DFT results

An ultrathin sheet of I1 Mo1 P1 (P6₃mc, #186) (1L) was studied in DFT-LDA (remark: doubtful), where its density of states within about 0.2 eV of the Fermi level equals 0.524 states/eV per atom.
Heusler FeCo2Ge (Fm-3m) was studied in DFT (PBEsol) (remark: doubtful), where its density of states within about 0.2 eV of the Fermi level equals 0.889 states/eV per atom and its spin polarisation near the Fermi level equals -56.70 %.
Within DFT-LDA, the (100) surface of LaAuSb2 (P4/nmm) (6.6 Å film) (remark: doubtful) is found to have a density of states within about 0.2 eV of the Fermi level of 0.520 states/eV per atom.
A thin film exposing the (111) face of Al1 Cu3 (≈8 Å thick, Al → In substitution at the outermost Al sites) was studied in DFT (PBE) (remark: doubtful), where its density of states within about 0.2 eV of the Fermi level equals 0.391 states/eV per atom.
Fe3 Ni2 (C2/m, #12) was studied in DFT-LDA, where its density of states within about 0.2 eV of the Fermi level equals 1.002 states/eV per atom, its spin polarisation near the Fermi level equals -62.62 % and its largest spin moment on one atom equals 2.645 μB. In the lab, Fe0.6Ni0.4 (alloy, Fm-3m) shows an ordered moment of 2.44 μB (polycrystal, for Fe, 298 K, disordered, neutron scattering).
The (10-10) surface of hcp Al (P63/mmc) (12.3 Å film) was studied in PW91, where its density of states within about 0.2 eV of the Fermi level equals 0.433 states/eV per atom.
The (112̄0) facet of WC-type MoN (P6̄m2, #187) (d_slab = 7.2 Å) was studied in r2SCAN meta-GGA, where its density of states within about 0.2 eV of the Fermi level equals 0.596 states/eV per atom.
The (001) surface of MnP-type NiSi (Pnma) (8.3 Å film) was studied in vdW-DF-cx, where its density of states within about 0.2 eV of the Fermi level equals 0.496 states/eV per atom.
Within DFT-LDA, the (110) facet of Au (d_slab = 5.7 Å) is found to have a density of states within about 0.2 eV of the Fermi level of 0.346 states/eV per atom.
Within DFT (PBEsol), the (100) facet of ε-Cu₃Sn (Pmmn, #59) (d_slab = 8.5 Å) is found to have a density of states within about 0.2 eV of the Fermi level of 0.268 states/eV per atom.
Within revPBE, the (001) facet of Cu (d_slab = 3.6 Å) is found to have a density of states within about 0.2 eV of the Fermi level of 0.338 states/eV per atom.
The (100) facet of epsilon-Au₃In (d_slab = 9.4 Å) was studied in r2SCAN meta-GGA, where its density of states within about 0.2 eV of the Fermi level equals 0.405 states/eV per atom.
The (101̄0) facet of MgZn2-type HfAl₂ (d_slab = 13.5 Å) was studied in DFT-LDA, where its density of states within about 0.2 eV of the Fermi level equals 0.463 states/eV per atom.
H-phase Ti₂AlN was studied in DFT-LDA, where its density of states within about 0.2 eV of the Fermi level equals 0.470 states/eV per atom.
PdNi3 (Pmmm) was studied in DFT (PBEsol), where its density of states within about 0.2 eV of the Fermi level equals 1.643 states/eV per atom, its mean Fermi velocity equals 2.254 10⁵ m/s, its spin polarisation near the Fermi level equals -79.42 %, its shear modulus (Hill average) equals 87.71 GPa, its Young's modulus (Hill average) equals 231.8 GPa and its largest spin moment on one atom equals 0.709 μB.
The (10-10) surface of Pd3CuSn4 (P-3m1) (10.7 Å film) was studied in DFT (PBE), where its density of states within about 0.2 eV of the Fermi level equals 0.407 states/eV per atom.
A thin film exposing the (111) face of Hf1 Ir3 (film thickness ~9 Å) was studied in DFT (PBEsol), where its density of states within about 0.2 eV of the Fermi level equals 1.073 states/eV per atom.
The (100) surface of CoMnAs2 (Pmn21) (3.4 Å film) was studied in DFT-LDA, where its density of states within about 0.2 eV of the Fermi level equals 0.860 states/eV per atom, its spin polarisation near the Fermi level equals -9.82 % and its largest spin moment on one atom equals 2.577 μB.
The (110) facet of Ag (d_slab = 11.7 Å) was studied in SCC-DFTB (tight binding), where its density of states within about 0.2 eV of the Fermi level equals 0.379 states/eV per atom.
Within DFT-LDA, the (001) facet of C54-TiSi₂ (d_slab = 8.5 Å) is found to have a density of states within about 0.2 eV of the Fermi level of 0.740 states/eV per atom.
The (100) facet of As1 Nb1 Si1 (P4/nmm, #129) (d_slab = 3.5 Å) was studied in DFT (PBE), where its density of states within about 0.2 eV of the Fermi level equals 0.844 states/eV per atom.
Within r2SCAN+D3(BJ), the (001) facet of CrB-type CaSi (Cmcm, #63) (d_slab = 9.7 Å) (remark: doubtful) is found to have a density of states within about 0.2 eV of the Fermi level of 0.210 states/eV per atom.
HfTiGeSi3 (C2) was studied in DFT (PBEsol), where its density of states within about 0.2 eV of the Fermi level equals 0.346 states/eV per atom.
The (001) facet of B1 Co1 (Pnma, #62) (d_slab = 5.9 Å) was studied in DFT (PBE), where its density of states within about 0.2 eV of the Fermi level equals 0.901 states/eV per atom.